Al1 Cr1 Fe1 Re1 in Pmmm by DFT-PBEsol -> mean atomic volume 12 A^3/atom
Zn2SnSiP4 in I-4 by DFT (LDA) -> harmonic average of the effective mass of holes over crystal directions 0.228 m_0
ordered Sr₀.₅Ca₀.₅Ir₂Ge₂ in Cmmm by HISS -> density of states within about 0.2 eV of the Fermi energy 0.196 states/eV per atom
Al4 As4 Se1 Zn1 in R3m by DFT-HSE06 -> calculated Eg 2.1 eV